Calculations on Hf₇N₈W (space group Fm-3m) with r2SCAN+rVV10 yield a formation energy per atom of -1.73 eV/atom.

Calculations on the Heusler Co₂FeSn (110) surface with RPBE yield an E_ads of COOH (RPBE) of -0.74 eV, an E_ads of HCOO (RPBE) of -1.11 eV and a COOH adsorption energy minus HCOO adsorption energy using the RPBE functional of 0.37 eV.

Calculations on Au₆Mg₃Zn (space group P2₁/m) with RPBE yield a RPBE adsorption energy of H of 0.17 eV.

With the study of a defect (r2SCAN, against HSE06's band edges), we obtain for a substitutional Fe impurity at the Ge site (Fe_Ge) in CdCu₂GeS₃Te (space group Cm) a defect formation energy E_f (EF at midgap, most favorable chemical potentials) of 0.76 eV and a formation energy of the defect on its preferred site (Fermi level at midgap, most favourable chemical potentials) of 0.76 eV.

With r2SCAN, we obtain for HfN₄Ta₂ (space group C2/m) a total magnetic moment per atom of 0.00 μ_B/atom.

With the study of doping limits (r2SCAN, against HSE06's band edges), we obtain for Ag₂GeTe₄Zn (space group I-4) a CBM energy minus n-type Fermi-level pinning energy of 0.21 eV and a p-type pinning level E_pin − E_VBM of -0.13 eV.

Calculations on the B₃Ru₂ (10-12) surface (space group P6₃/mmc) with r2SCAN yield a surface energy of 2.90 J/m^2.

Calculations on Bi₂O₁₂Sm₂Ti₃ (space group I4/mmm) with HSE06 (remark: 4f moments left out) yield a total magnetic moment per atom of 0.00 μ_B/atom.

Calculations on Cu₂S₃SeSnZn (space group Cm) with HSE06 yield a theoretical band gap of 1.00 eV.

With HSE06, we obtain for Ca₃Cu₁₂FeO₄₈Sn₁₆ (space group Cm) (remark: the magnetic order is undecided) a total magnetic moment per atom of 0.10 μ_B/atom.

With the study of adsorption in HSE06 (starting from r2SCAN's structures), we obtain for the Mg₄O₅Zn (101) surface (space group C2/m) (remark: at this coverage) a H adsorption energy (HSE06) of 1.522 eV.

With r2SCAN, we obtain for Al2SbP (space group I-42d) a high-frequency dielectric constant ε∞ (r2SCAN) of 9.01.